DFT results

harmonic transition-state theory on r²SCAN+rVV10//rev-vdW-DF2 run on dissociation of adsorbed CH₃CHCH into adsorbed CH₃CCH and H on Ru(10-11) (remark: the same calculation in rev-vdW-DF2 missed its lab check on barriers) finished: lg(k_fwd/s⁻¹) at 200 °C = 12.3, lg(k_fwd/s⁻¹) at 300 °C = 12.4, lg(k_fwd/s⁻¹) at 400 °C = 12.6, log10 of the backward rate constant in site⁻¹ s⁻¹ at 300 °C and unit coverages = 4.8
harmonic transition-state theory on r²SCAN+rVV10//rev-vdW-DF2 run on MoO₂Br₂* + B* → MoO₂Br* + BBr* on Mo(110) (23.2 B/nm² precoverage), lateral cell area: 1.12 nm² (remark: the same calculation in rev-vdW-DF2 missed its lab check on clean surfaces' barriers; only an estimate, as no saddle converged; may be too fast, as any rise to the separated fragments isn't counted) finished: log10 of the forward rate constant in site⁻¹ s⁻¹ at 200 °C and unit coverages = 9.4, log10 of the forward rate constant in site⁻¹ s⁻¹ at 300 °C and unit coverages = 9.7, log10 of the forward rate constant in site⁻¹ s⁻¹ at 400 °C and unit coverages = 10.0